[PBE+D3(BJ)] ordered GaSe0.25S0.75 [P3m1, No. 156], (0001) plane strained biaxially by +1%: lowest optical phonon at the zone centre (negative if imaginary) = 19.56 cm⁻¹
[GGA-PBE] Ag2Ga [P-62m] (remark: doubtful): density of states within about 0.2 eV of the Fermi level = 0.298 states/eV per atom
[GGA-PBEsol] SrV2P4O14 [P-1, No. 2], uniaxially strained by +1.5% along [010]: lattice constant a = 4.803 Å, lattice constant b = 7.230 Å, lattice constant c = 7.764 Å, density = 3.473 g/cm³, mean distance to the nearest neighbour = 1.618 Å, shortest distance from V to its first shell of neighbours = 1.929 Å
[PBE+D3(BJ)] ordered CaCl1.5Br0.5 [P3m1, No. 156]: formation energy = -2.47 eV/atom
[GGA-PBE] ZrCrFe [Amm2]: lattice constant a = 8.288 Å, lattice constant b = 4.983 Å, lattice constant c = 8.485 Å
[PET-OMat-S (machine-learned potential)] thortveitite-type In2Ge2O7 [C2/m], +1% uniaxial strain along [001], other dimensions held (remark: without LO-TO splitting): highest zone-center phonon = 944 cm-1
[GGA-PBE] WTi3O8 [P2/m, No. 10] (remark: doubtful): density of states within about 0.4 eV of the Fermi level = 0.397 states/eV per atom
[GGA-PBEsol] Na2OsBr6 [Fm-3m, No. 225] (remark: without LO-TO splitting): highest zone-center phonon = 232 cm-1